LuGa3 [Pm-3m] by rSCAN -> density of states N(E) averaged over approximately E_F ± 0.2 eV 0.358 states/eV per atom, ⟨v_F⟩ 8.280 10⁵ m/s
cubic tin telluride (SnTe) [Fm-3m], in the GeTe lattice by optB88-vdW (remark: doubtful) -> density of states N(E) averaged over approximately E_F ± 0.2 eV 0.041 states/eV per atom
tetragonal HgZn2PAs [P4mm] by r2SCAN+rVV10 -> density of states N(E) averaged over approximately E_F ± 0.2 eV 0.297 states/eV per atom
NbFe [Cmmm] by r2SCAN (remark: not the ground state) -> density of states N(E) averaged over approximately E_F ± 0.2 eV 0.675 states/eV per atom, ⟨v_F⟩ 5.462 10⁵ m/s, spin polarization P close to the Fermi level -15.56 %, largest on-site spin moment 2.342 μB
monoclinic palladium nickel silicide PdNiSi2 [P21], uniaxial [001] strain of -0.75% by PBEsol -> density of states N(E) averaged over approximately E_F ± 0.2 eV 0.310 states/eV per atom, strain energy 0.175 meV atom⁻¹
trigonal Pt4CoAl3 intermetallic [P3m1] by r2SCAN -> density of states N(E) averaged over approximately E_F ± 0.2 eV 0.397 states/eV per atom, spin polarization P close to the Fermi level -6.78 %, largest on-site spin moment 1.610 μB
hexagonal zirconium ruthenium silicide ZrRuSi [P-62m] by SCAN -> density of states N(E) averaged over approximately E_F ± 0.2 eV 0.401 states/eV per atom
L10 AuAg, +1% biaxial strain in (100), no Poisson relaxation by PBEsol -> density of states N(E) averaged over approximately E_F ± 0.2 eV 0.241 states/eV per atom, ⟨v_F⟩ 11.59 10⁵ m/s, strain energy 3.183 meV atom⁻¹, ⟨σ_∥⟩ (tension positive) 3.051 GPa
orthorhombic cobalt zirconium tin hydride Co2ZrSnH6 [Amm2], under biaxial strain of +1.6% in the (001) plane by r2SCAN -> density of states N(E) averaged over approximately E_F ± 0.2 eV 0.164 states/eV per atom, spin polarization P close to the Fermi level 34.11 %, largest on-site spin moment 1.393 μB
orthorhombic zirconium niobium silicide ZrNbSi2 [Immm] by r2SCAN -> density of states N(E) averaged over approximately E_F ± 0.2 eV 0.420 states/eV per atom, ⟨v_F⟩ 6.315 10⁵ m/s
cubic FeCoPt2 intermetallic [Fm-3m] by PBE (remark: not the ground state) -> density of states N(E) averaged over approximately E_F ± 0.2 eV 1.343 states/eV per atom, ⟨v_F⟩ 2.614 10⁵ m/s, spin polarization P close to the Fermi level -82.80 %, largest on-site spin moment 3.020 μB
BiVAs2Cl2 [Pm] by optB88-vdW+U -> density of states N(E) averaged over approximately E_F ± 0.2 eV 0.274 states/eV per atom, spin polarization P close to the Fermi level -12.99 %, largest on-site spin moment 2.478 μB